compound & symmetry & case & functional & remark & transverse orbital magnetoresistance Δρ/ρ (averaged over three axes, with field times mean free path at 100 T nm) [%] & transverse orbital magnetoresistance Δρ/ρ (averaged over three axes, with field times mean free path at 1000 T nm) [%] & longitudinal orbital magnetoresistance Δρ/ρ (averaged over three axes, with field times mean free path at 100 T nm) [%] & longitudinal orbital magnetoresistance Δρ/ρ (averaged over three axes, with field times mean free path at 1000 T nm) [%] \\
\hline
Y4PdGa12 intermetallic & Im-3m & after r2SCAN structural relaxation & HSE06 + Boltzmann transport with a constant mean free path & not checked against measurements & 9.0 & 230 & 5.6 & 42 \\